Calculated properties

ωB97M(2) with measured sublimation enthalpies predicts that the reaction Ru(cod)(CO)3(g) + 8 NH3(g) → Ru(s) + 8 HCN(g) + 3 CO(g) + 14 H2(g) (cod: 1,5-cyclooctadiene) (remark: the same calculation in ωB97M-V missed its lab check) has a ΔHr at 298 K of 16.08 eV.
CCSD(T) with measured sublimation enthalpies predicts that the reaction Rh(C2H4)2(acac)(g) + 2 (CH3)3CNH2(g) → Rh(s) + 2 CH2CNH(g) + 2 CH2CO(g) + 9/2 C2H6(g) (acac: acetylacetonate) has a ΔHr at 298 K of 4.13 eV.